When Bi3SbSe2Te4 (R3m) (-1.5% [1-100] uniaxial strain) is calculated with r2SCAN+D3(BJ)-ATM, the calculated bandgap energy is 0.74 eV.

We ran DFT (r2SCAN) on Bi2Mg2Ba2O (P63/mmc) and found that its me* is 0.29 m₀.

When Cu2TeI3Br3 (P1) is calculated with HSE06+D3(BJ) (remark: doubtful: this method may have relaxed the cell to another structure than the given one), the calculated bandgap energy is 1.84 eV.

We ran r2SCAN+D3(BJ) on ordered Cs0.25K0.75H (I4/mmm) and found that its volume is 24.8 A^3/atom.

We ran DFT (PBEsol) on WZrTiN3 (P-6) and found that its electron-phonon resistivity at 300 K is 34.7 μΩ-cm.

We ran DFT-LDA on ordered LaCo2Sb0.5As1.5 (Amm2) and found that its total magnetic moment per atom is 0.32 Bohr magnetons per atom.

We ran DFT (r2SCAN) on CuFeHf2 (Fm-3m) and found that its formation energy is -0.12 eV per atom.

We ran DFT (PBEsol) on yttrium dialuminide (YAl2) (P6/mmm) (remark: doubtful) and found that its near-Fermi-level density of states (DOS, window half-width ≈ 0.2 eV) is 0.374 states/eV per atom.